| formula | space group | case | functional | result |
|---|---|---|---|---|
| SbBr3 | P6_3 | - | r2SCAN+D3 | magnetization M 0.0 Bohr magnetons per atom |
| CsBO4H4 | P42_12 | spin polarisation off | DFT-r2SCAN | mass per unit volume 3.23 g/cm3; energy of cohesion 4.39 eV per atom |